First-principles data

Si2 Ta1 Ti1 (P-6m2), Hf_Ta, 1 in 9
functional: PBEsol
density of states within about 0.4 eV of the Fermi level: 0.498 states/eV per atom

ScGaAl2N4 (Pm), neutral Al vacancy (site 2 of 2), 32-atom cell
functional: HSE06
calculated widest gap near the Fermi level: 2.200 eV
calculated gap between filled and empty levels: 1.279 eV
net spin moment of the cell: 3 μB
largest spin moment on one atom: 0.559 μB

Ga1 In1 P1 Sb1 (P3m1)
functional: PBE
lattice constant a: 4.292 Å
lattice constant c: 7.062 Å
density: 4.971 g/cm³
mean distance to the nearest neighbour: 2.518 Å
mean distance from P to its 4 nearest neighbours: 2.561 Å

Br2 Cl4 Li3 Na3 (C2/m)
functional: PBEsol
energy of formation: -1.77 eV/atom

Al1 In1 N6 Sc2 Y2 (P2/m)
functional: LDA
remark: doubtful
hole mass (harmonic mean over directions): 0.459 m_e

Mo1 Se4 W1 (Pmma), 2D sheet, 2 layers
functional: r²SCAN
electron affinity: 3.94 eV

Ba1 Bi1 Cl1 O2(100) surface (Cmcm), 11.6 Å film
functional: r²SCAN
surface energy: 0.89 J/m2

Bi1 Sb1 Te3, neutral Bi_Sb in a sheet, 20-atom cell
functional: PBE
ionization energy: 5.22 eV